B1 MgO, rhodium incorporated on the magnesium sublattice, charge -1, spin 1, about Oh symmetry, nucleus: Mg with 6 O at 1.97 to 2.12 Å, 4.25 Å from the atom with the most spin, mean of 6 alike by PBEsol on HSE06 geometries -> e²qQ/h for ²⁵Mg -6.31 MHz, Voronoi spin population of the atom 0.007 electrons